According to r2SCAN+rVV10, the 8-formula-unit perovskite SrTiO3 cell containing 2 Na in place of Sr and 1 vacant O site (lowest arrangement found, stress-free, space group P1) (remark: not checked against measurements; its symmetry isn't settled) has an effective coordination number of Na of 10.3, a largest displacement of Na from its ideal site of 0.22 Å, a mean bond length of Ti of 1.932 Å, a shortest bond of Ti of 1.799 Å, an effective coordination number of Ti of 5.6 and a largest displacement of Ti from its ideal site of 0.18 Å.
At the r2SCAN+rVV10 level, perovskite CaTiO3 with 1 Na for Ca and 1 Nb for Ti in 8 formula units (one quasi-random cell, stress-free, space group P1) (remark: not checked against measurements) shows an effective coordination number of Na of 7.3, a largest displacement of Na from its ideal site of 0.10 Å, a mean bond length of Ti of 1.950 Å, a shortest bond of Ti of 1.843 Å, an effective coordination number of Ti of 5.9 and a largest displacement of Ti from its ideal site of 0.11 Å.